First-principles data

Calculations on LaAg2Si2 in I4/mmm with r2SCAN yield a magnetic moment per atom of 0.0 μB/atom. Calculations on Sr7Cu8ZnO16 in Fmm2 with r2SCAN+U yield a magnetic moment per atom of 0.0 μB/atom. Calculations on K2Pt3SnSe6 in P-3m1 with r2SCAN+rVV10 yield a magnetic moment per atom of 0.0 μB/atom. With r2SCAN+U, we obtain for Ga7VMo8O32 in Fmm2 (remark: the magnetic order is undecided) a magnetic moment per atom of 0.1 μB/atom. Calculations on LiBa4CuO4(CO3)2 in I-42m with r2SCAN yield a magnetic moment per atom of 0.0 μB/atom. With r2SCAN, we obtain for Li4AlTiSi2O8(PO4) in Cc a magnetic moment per atom of 0.0 μB/atom. With HSE06, we obtain for Cs2SnGe3O9 in P63/m a magnetic moment per atom of 0.0 μB/atom. With r2SCAN+rVV10, we obtain for Ba2Ta2O7 in Cmcm a magnetic moment per atom of 0.0 μB/atom.